Formula & Space group & Case & Functional & Remark & Result & experimental value \\
\hline
CdCl2 & - & two-dimensional (2D) nanosheet, bilayer, 0° twist, Cl over deeper-lying Cl & HSE06 & - & calculated direct gap E_g,dir 5.171 eV & - \\
ZrN & P63/mmc & - & PBEsol & - & N(E) within ~0.4 eV of E_F 0.288 states/eV per atom & - \\
MgCdCl4 & C2/m & - & PBE+D3(BJ) & - & effective mass of electrons 0.45 mₑ & - \\
Ge4S2TeSe & Pm & (1,1) superlattice & LDA & - & Voigt–Reuss–Hill shear modulus 23.17 GPa; Young's modulus (Voigt–Reuss–Hill average) 57.98 GPa; ω_max(Γ) of the simulation cell 302.9 cm-1; VRH Poisson's ratio 0.251 & - \\
Mg2CdAsP & P-4m2 & (2,2) superlattice & MACE-MPA-0 (machine-learned potential) & - & bulk modulus K 57 GPa & - \\
face-centered cubic Sn & - & - & LAK & doubtful & N(E) within ~0.4 eV of E_F 0.523 states/eV per atom & - \\
ThAg2 & P6/mmm & - & PBEsol & - & N(E) within ~0.4 eV of E_F 0.684 states/eV per atom; Voigt–Reuss–Hill shear modulus 40.84 GPa; Young's modulus (Voigt–Reuss–Hill average) 107.6 GPa; stiffness matrix element C11 178.2 GPa; stiffness matrix element C12 83.80 GPa; stiffness matrix element C13 63.86 GPa & - \\
ZrTiGe2 & Amm2 & - & PBE & - & V/N 18 Å³/atom & - \\
Co2NiPtGe2Si2 & Pmm2 & (1,1) superlattice & SCAN & - & maximum local spin moment 0.642 Bohr magnetons & - \\
MoS2 & - & sheet, two layers, turned 180°, S over a hollow & LDA & - & CBM depth below vacuum 4.2 eV & - \\
Ag3Au3In2 & P-6m2 & - & r2SCAN & - & formation energy from the elements -0.1 eV per atom & - \\
VTe2 & - & two-dimensional (2D) nanosheet & PBE+D3(BJ) & - & N(E) within ~0.2 eV of E_F 0.617 states/eV per atom; spin polarization P close to the Fermi level -18.93 %; maximum local spin moment 0.719 Bohr magnetons & - \\
CsRbCu2S4 & C2/m & (2,2) superlattice & PBEsol & - & calculated bandgap energy 0.8 eV & - \\
FeI2 & - & sheet & rev-vdW-DF2 & - & magnetic moment per atom 1.3 Bohr magnetons per atom & - \\
PtCd2Zn & Pmm2 & - & PBE & - & cell parameter a 3.036 angstrom; cell length b 4.609 angstrom; lattice parameter c 5.114 angstrom; calculated density 11.26 g/cc; mean nearest-neighbour distance 2.814 angstrom; Pt–neighbour distance averaged over the 12 closest atoms 2.924 angstrom & - \\
NbAl5 & P6322 & - & PBE & doubtful & N(E) within ~0.4 eV of E_F 0.496 states/eV per atom & - \\
TiMoN2 & P-6m2 & - & PBEsol & - & N(E) within ~0.4 eV of E_F 0.335 states/eV per atom & - \\
rhombohedral BiAlO3 & R3c & - & MACE-MPA-0 (machine-learned potential) & - & formation energy from the elements -2.2 eV per atom & - \\
InAlN2 & P3m1 & - & PBE & - & calculated bandgap energy 0.9 eV & Al0.5In0.5N (alloy, wurtzite, P63mc): optical gap 2.56 eV (film, sputtered on sapphire, degenerate n-type 10^20-10^21 cm-3, Burstein-Moss shifted) \\
GaAlSbAs & Pm & 1 + 1 superlattice & LAK & doubtful: it includes the strain energy of another functional's geometry & formation energy from the elements -0.4 eV per atom & - \\
TiGeSi & F222 & - & revPBE & - & V/N 16 Å³/atom & - \\
InGaS2 & - & two-dimensional (2D) nanosheet, bilayer, parallel stacking, S over In & PBE+D3(BJ) & - & cell parameter a 3.729 angstrom; mean nearest-neighbour distance 2.446 angstrom; thickness between the outermost atoms 12.84 angstrom; distance between the centres of the two layers 7.896 angstrom & - \\
Ti2Nb2Si3Pd & Pmmm & - & PET-OMAD-S (machine-learned potential) & - & bulk modulus K 164 GPa & - \\
In3GaAs2P2 & R3m & (1,1) superlattice & HSE06 & - & calculated bandgap energy 0.9 eV & - \\